Calculations on tetragonal CdSrAsF (P4/nmm, #129) with r²SCAN+rVV10 yield a density of 5.88 g/cm³, an energy above competing phases of 16 meV/atom and a cohesive energy of 3.89 eV/atom.
Calculations on monoclinic SnBa9O10 (P2_1, #4) with DFT-PBEsol yield a theoretical band gap of 1.17 eV.
With DFT-r2SCAN, we obtain for a Be gate electrode on amorphous ZrO2 (remark: a learned potential made the glass; this method failed a lab check: effective work function on HfO₂) an effective work function of 3.71 eV.
Calculations on face-centered cubic Pt(111)/orthorhombic CaAg(010) with r²SCAN+rVV10 yield a work of separation of 3.10 J/m², a shortest distance across of 2.73 Å and a contact potential of 3.05 eV.